Calculated properties

According to r2SCAN meta-GGA, rhodium impurity at the (10$\bar{1}$2)[1$\bar{2}$10] symmetric tilt boundary in hexagonal close-packed ruthenium (areal solute density 1/0.69 nm⁻²) (remark: not checked against measurements) has a free surface segregation energy E$_{seg}$ (bulk Ru substitutional reference, as-cleaved solute site, exothermic negative) of -0.16 eV. According to r2SCAN+rVV10, one HF molecule in bond-switching model of amorphous SiO$_{2}$ at normal density (site of lowest insertion energy in one supercell, nearest atom of the unperturbed glass 2.7 Å from its center, tightest contact H–O 1.76 Å, thermal motion neglected) (remark: the glass is a bond-switching model) has a highest harmonic normal-mode frequency of the gas species with the glass network fixed of 3640 cm⁻¹, a guest harm. vib. freq. (2nd highest, glass fixed) of 700 cm⁻¹, a 3rd highest guest harmonic frequency in the frozen-host approximation of 540 cm⁻¹, a 4th highest harmonic eigenfrequency of the guest with the glass immobilised of 180 cm⁻¹, a 5th highest harmonic eigenfrequency of the guest with the glass immobilised of 130 cm⁻¹ and a 6th highest harmonic eigenfrequency of the guest with the glass immobilised of 60 cm⁻¹. According to rev-vdW-DF2, the reaction Rh(acac)(cod)* + H* → Rh(cod)* + Hacac* on Rh(100) (Hacac: acetylacetone (enol), acac: acetylacetonate, cod: 1,5-cyclooctadiene) (remark: the saddle is only one stage's, and another may be higher; DFT didn't follow the whole path) has a Rh-O separation at the saddle point for the dissociating bond of 2.34 Å, a transition-state O–H distance for the bond being formed of 1.34 Å, an abs(ν$_{imag}$) at the TS, rigid slab of 1203 cm⁻¹, a transition-state net Bader charge of the adsorbate of -0.25 e and a zero-point energy correction to the forward activation energy of -0.06 eV. According to LAK on r2SCAN geometries, an H atom (neighbours Ga at 1.61 Å (which has 3 O), In at 2.42 Å (5 O); nearest O at 2.61 and 2.77 Å) at an O vacancy holding one H (charge +1; as H on metal; the missing O was bonded to 2 In, 1 Ga and 1 Zn; nearest metals Ga at 2.1 Å, In at 2.2 Å, Zn at 2.3 Å, In at 2.9 Å and Ga at 3.5 Å) in amorphous oxide with a metal composition of In:Ga:Zn = 2:3:1 (remark: such values missed their lab check, which had only other elements; a learned potential made the glass) has a ²H quadrupole coupling constant C_Q of 0.065 MHz and an EFG tensor asymmetry of 0.17. According to r2SCAN+rVV10, a surface O atom (bonded to Si, and to Si of the adsorbate; level with the adsorbate-free surface's top heavy atom; one of 2 alike) beside the adsorbed product of the step O-H* + O-Si(SiCl3)Cl2* → (O)2Si(SiCl3)Cl* + HCl (earlier: Si2Cl6 binds at O-H and loses Cl as HCl; SiCl3 = trichlorosilyl) on Si(100)-(2×1), with one OH and one H on each dimer, and every OH on the same side of the row (coverage 0.85 per nm²) (remark: the surface is metastable, as it has a lower form; the product may have lower forms) has an oxygen–silicon bond length of 1.67 Å and a substrate–adsorbate bond distance d(O–Si) of 1.63 Å. According to LDA on r2SCAN+rVV10 geometries, a free-standing (-111) film of 6 cation layers cut from monoclinic (P21/c) ZrO2 (with 2 H2O taken up on each face, doped with 1 Sr for Zr and 1 O vacancy per 44 Å² cell, dopants in the second cation layer) (remark: not checked against measurements) has an E$_{sol}$ vs. SrO (rock salt, consumed) and ZrO$_{2}$ (monoclinic, released) of 1.081 eV per Sr. According to r2SCAN on r2SCAN+rVV10 geometries, a nonpolar o-phase (Pbcn) HfO$_{2}$ (111) film with 5 layers of metal ions and vacuum on both sides (indexing cell 4.9 × 5.7 × 5.2 Å, biaxial strain: -3%, adsorbates: none) (remark: not checked against measurements; it may have no barrier to the lower form; only metastable) has an E$_{surf}$ (mean of both faces, relative to the equally strained crystal) of 1.42 J/m2, an energy difference ΔE relative to the undeformed monoclinic (P21/c) bulk crystal of 571.8 meV per cation and an absolute vacuum-level difference between the two surfaces of 0.75 eV. According to ωB97M-V//r2SCAN+rVV10, the reaction Zr* + 4 F* + 3 HNMe2(g) → ZrF(NMe2)3(g) + 3 HF(g) at the added Zr atom (originally bonded to 6 F) on β-ZrF$_{4}$(100) carrying one extra ZrF$_{4}$ formula unit (surface area of 1.54 nm² per cell) (remark: r2SCAN+rVV10 missed its lab check on which materials etch) has a net reaction energy per atom removed of 5.62 eV. According to HSE06 hybrid DFT, carbon on the zinc site in ordered Mg$_{0.5}$Zn$_{0.5}$Se [No. 115] (ordered phase of the alloy) has a nearest-neighbor C-Se distance (charge state +2) of 2.03 Å, a C displacement from the ideal lattice site, charge state +2 of 0.01 Å, a nearest-neighbor C-Se distance (charge state +1) of 1.92 Å, a C displacement from the ideal lattice site, charge state +1 of 0.65 Å, a nearest-neighbor C-Se distance (charge state -1) of 1.98 Å and a C displacement from the ideal lattice site, charge state -1 of 1.67 Å. At the r2SCAN meta-GGA level, Ga on Ta's site in amorphous TaB2 (mean over sites) (remark: not checked against measurements; a learned potential made the glass) shows a ΔE$_{sub}$, reference: bulk Ga, bulk Ta of 2.84 eV. According to DD-r2SCAN, manganese on the hafnium site in hafnon (HfSiO$_{4}$) (spin-polarized, total moment 5 μB at charge state +2 and 4 μB at charge state +1) (remark: the spin is unsure; one vibration describes it poorly; such values missed their lab check) has an effective phonon energy ħΩ in charge state +2, along the +2/+1 configuration coordinate of 25 meV, a Huang–Rhys factor S for relaxation in charge state +1 from the geometry of charge state +2 of 51, an effective phonon energy ħΩ in charge state +1, along the +2/+1 configuration coordinate of 33 meV and a luminescence band width at 0 K for capture of an electron by the defect with charge +2 of 0.56 eV. According to HSE06 on r2SCAN geometries, an O atom (bonded to 1 In and 2 Ga; 3.79 Å from the defect) at interstitial H (charge +1; as a hydroxyl; nearest metals Ga at 2.3 Å, Ga at 2.4 Å, In at 2.8 Å, Ga at 2.9 Å and In at 3.0 Å) in amorphous oxide with a metal composition of In:Ga:Zn = 1:2:1 (remark: such values missed their lab check; a learned potential made the glass; includes a lasting rearrangement of the glass) has an oxygen-17 quadrupolar coupling C_Q of 5.44 MHz. According to r2SCAN meta-GGA, an O atom (bonded to 2 In and 2 Zn; 3.10 Å from the defect) at an O vacancy holding one H (charge -1; as H on metal; the missing O was bonded to 3 In; nearest metals In at 1.8 Å, In at 2.0 Å, In at 3.0 Å, In at 3.5 Å and Zn at 3.5 Å) in amorphous In-Zn-O with In:Zn = 2:1 (remark: not checked against measurements; a learned potential made the glass; it may ionize in a larger cell; metals trap two of the electrons, and in HSE06 such forms are almost never as stable as charge +1; includes a lasting rearrangement of the glass; without the cell's charged background, about 0.2 eV higher per unit of positive charge; with the core hole its sign may differ) has an O 1s binding energy shift in the initial-state approximation, relative to the O mean in the pristine film of 0.26 eV and an initial-state ΔBE(O 1s) vs. the same atom without the defect of -0.03 eV. At the PBEsol on rescaled r2SCAN geometries level, brittle cleavage parallel to the (100) crystallographic plane of InP [No. 216] (split across an interplanar gap of 1.48 Å, exposing phosphorus on one face and indium on the opposite face) (remark: not checked against measurements; may be of another magnetic state; may depend on the slab's thickness) shows a sum of the unrelaxed surface energies of the two cleavage faces (γ$_{1}$ + γ$_{2}$) of 3.56 J/m2. At the harmonic transition-state theory on RPBE//rev-vdW-DF2 level, the reaction MoCp2Cl2* → MoCp2Cl* + Cl* on Mo(110) precovered with 5.7 CH3 per nm² (in-plane cell area 1.75 nm²) (remark: any barrier to entering the layer is left out; may be too fast, as any rise to the separated fragments isn't counted) shows a log10 of the reactive sticking probability at 300 °C, assuming no blocking by the layer of -20.4. According to r2SCAN meta-GGA, an interstitial Au in organosilicate glass (SiCOH) with a methyl-to-Si ratio of 1 (charge state 0, averaged over cells) (remark: not checked against measurements; the glass is a bond-switching model; a saddle is unconfirmed; a lower path may be missing) has a barrier for 10 Å migration out of its deepest site of 1.21 eV. According to PBEsol ΔSCF on r2SCAN+rVV10 geometries, an O atom (bonded to C and Si, and to Al of the surface) of intact adsorbed Si(OEt)4 on a-Al$_{2}$O$_{3}$ (7.2 OH/nm²) (surface coverage 0.45 nm⁻²) (remark: its lab check passed, but had no case like this; one small patch, and a learned potential made the glass; the surface is metastable, as it has a lower form) has an E$_{B}$(O 1s) (adsorbate-free surface E$_{vac}$ = 0, calibrated to one experimental line) of 538.64 eV and an O 1s core-level shift with respect to the substrate line of 2.60 eV. At the r2SCAN ΔSCF on r2SCAN+rVV10 geometries level, a Ru atom (bonded to 4 C, and to 4 W of the surface) of intact adsorbed (benzene)(1,3-cyclohexadiene)ruthenium on adsorbate-free W(110) (surface coverage 0.88 nm⁻²) (remark: its lab check passed, but had no case like this; partly dissociated, with a bond stretched by over 18%; its calibration, in a metal, may not carry over; less sure for a transition metal in a compound) shows a binding energy of the Ru 3d5/2 photoemission line (zero at the Fermi level, calibrated using one measured line) of 279.53 eV. At the LDA on r2SCAN+rVV10 geometries level, (001)-oriented polar orthorhombic ZrO$_{2}$ (space group Pca2_1) between short-circuited titanium-terminated TiN(111) electrodes (8 cation planes thick, rock-salt TiN strained to fit the film, abrupt single-domain model, polarization counted from cubic fluorite, with 1/2 O added for each outermost cation at its top interface) (remark: not checked against measurements; a band edge is near the Fermi level in r2SCAN+rVV10, so carriers may spill into the film; electrons in the film probably pin an interface's barrier) shows a Δ[(φ$_{n}$,top + φ$_{n}$,bottom)/2] between polarization states (up − down) of 0.17 eV. At the r2SCAN + T-matrix and Boltzmann transport level, Fe on Ga's site in alpha-Ga2O3 [R-3c] (charge +2, 3 unpaired electrons, no free-carrier scattering, 1e20 defects/cm³, averaged over directions) (remark: this method missed its lab check on dopants that give free carriers; the defect's scattering is probably a little low; leaves out scattering by the defect's spin or reorientation) shows a phonon thermal conductivity degradation (T = 300 K) of 9.4 % and an extra thermal resistivity at T = 300 K of 6.4 m K/kW. According to r2SCAN with HSE06 band edges, tungsten at an interstitial site in Si$_{2}$CN$_{4}$ [No. 41] (remark: a lower state may be missing; spin-orbit coupling matters here, and is left out; less sure for a partly filled d or f shell; an unsure finite-size correction; the carriers may be the host's own; a charge may not be stable; the host's gap may be too narrow) has a (+3/+2) triple donor level above the valence band of 0.36 eV, a (+3/+2) triple donor level below the conduction band of 5.41 eV, a (−1/−3) transition level above the valence band of 5.03 eV and a (−1/−3) transition level below the conduction band of 0.74 eV. According to HSE06 hybrid DFT, bismuth on a lattice site complexed with bismuth on a lattice site in diamond-cubic Ge (global-minimum configuration found for each charge state) has a lowest principal elastic dipole moment at charge 0 (positive sign: defect expands the lattice) of 12.1 eV, an intermediate eigenvalue of the elastic dipole tensor in charge state 0 (positive for lattice expansion) of 15.1 eV and an elastic dipole tensor, max. principal value (q = 0, > 0 for expansion) of 15.1 eV. According to r2SCAN on r2SCAN+rVV10 geometries, a surface Y atom (bonded to 5 O, and to O of the adsorbate; 1.5 Å below the adsorbate-free surface's top heavy atom; one of 3 alike) beside the adsorbed product of the step OH* + MeSO3H → O3SMe* + H2O on hydroxylated bixbyite Y$_{2}$O$_{3}$(111) surface with 3.1 bridging OH groups per nm² (surface coverage 0.52 nm⁻²) (remark: the product may have lower forms) has a Q$_{Bader}$ of Y (ground state) of 2.21 e, a Bader charge of Y with the core hole (hole charge included) of 2.53 e and a spread of initial-state Y 3d5/2 binding-energy shifts over like sites (maximum minus minimum) of 0.21 eV. According to binary-encounter-Bethe (BEB) theory on Hartree-Fock orbitals with an ωB97M-V threshold, gaseous As(NH2)(NHtBu)2 (name: aminobis(tert-butylamino)arsine) (remark: this method missed its lab check) has a peak electron-impact TICS of 31.4 Å². According to rev-vdW-DF2//r2SCAN+rVV10, the reaction NMe2* + H* → HNMe2 (ligand's removal by adsorbed hydrogen; following HNMe2 → NMe2* + H*) on adsorbate-free Cu(111) (A = 0.88 nm² per surface cell) (remark: not checked against measurements) has a reaction barrier referenced to the starting point of the path of 0.86 eV and an activation energy of the reverse reaction starting from the adsorbed products of 1.60 eV. According to r2SCAN-D4//rev-vdW-DF2, solid C10H24Cl2GeN6 (SMILES CN(C)C(=[N][Ge]([Cl])([Cl])[N]=C(N(C)C)N(C)C)N(C)C) (molecular crystal, space group P21/c, 4 formula units per primitive cell) (remark: the same calculation in rev-vdW-DF2 missed its lab check on differences between like compounds) has a Δ$_{sub}$H at 298 K of 122.6 kJ mol⁻¹. According to ωB97X-D3(BJ), the pre-reaction complex of the gas-phase protonolysis VOCl$_{3}$ + HN(CH$_{3}$)$_{2}$ → VO(N(CH$_{3}$)$_{2}$)Cl$_{2}$ + HCl (singlet spin state) has a length of the V–Cl bond that is cleaved in the reaction of 2.23 Å, a Mayer bond order (MBO) of the V–Cl bond cleaved during the reaction of 0.97, a length of the H–N bond that is cleaved in the reaction of 1.02 Å, a Mayer bond order (MBO) of the H–N bond cleaved during the reaction of 0.94, a V–N separation for the bond created by the reaction of 2.20 Å and a Mayer bond order of the V–N bond formed in the reaction of 0.51. According to ωB97M-V//ωB97X-D3(BJ), the gas-phase dissociative ionization e⁻ + Ti(NHtBu)(OMe)3 → Ti(OMe)3⁺ + NHtBu + 2 e⁻ (remark: not checked against measurements) has a thermodynamic threshold energy at 0 K of 9.92 eV. According to rev-vdW-DF2, adsorbed Al(CH$_{3}$)$_{3}$ on the Al-terminated γ-phase TiAl(110) slab with a preadsorbed Ti coverage of 19.0 nm⁻² (in-plane cell area 1.37 nm²) (remark: the surface itself rearranges; the layer rearranges into a lower form than its reference) has a d$_{min}$(Al–Ti), adsorbate Al to surface Ti of 2.72 Å, a d$_{min}$(C–Ti), adsorbate C to surface Ti of 2.23 Å, a d$_{min}$(H–Ti), adsorbate H to surface Ti of 2.12 Å and a longest Al–C bond in the adsorbed species of 2.14 Å. At the r2SCAN meta-GGA level, carbon on the sulfur site complexed with carbon on the sulfur site in molybdenite (MoS$_{2}$) [No. 194] (2H polytype, at the measured lattice, charge -1, D3h symmetry, local vibrational mode: the 3rd highest of 5, shared by the defect's C and C, 2-fold degenerate) shows a harmonic frequency ω of 643 cm⁻¹, a harmonic mode frequency computed with fewer finite displacements for comparison across exchange-correlation functionals of 645 cm⁻¹ and a harmonic vibrational frequency with carbon-13 substituted for both of the defect's carbon-12 atoms of 618 cm⁻¹. According to DD-PBE0 on HSE06 geometries, nitrogen on the oxygen site complexed with yttrium on the zirconium site in ordered Hf$_{0.5}$Zr$_{0.5}$O$_{2}$ [No. 7] (polar orthorhombic phase, Hf and Zr in alternate (001) planes, charge +1, spin 1/2, on the O site with 2 Hf and 1 Zr at a mean 2.11 Å, about C1 symmetry, nucleus: Y with 7 O at 2.15 to 3.02 Å and 1 N at 2.62 Å, part of the defect, 2.62 Å from the atom with the most spin) has a Voronoi atomic spin population ρ of 0.022 electrons. According to PBEsol on r2SCAN+rVV10 geometries, a free-standing (110) film of 10 cation layers cut from rock salt (Fm-3m) ZnO (2×2 cell, with 3 H2O taken up on each face per 51 Å² cell) (remark: not checked against measurements; sensitive to the arrangement of H) has an absolute vacuum-level difference between the two surfaces of 0.00 eV.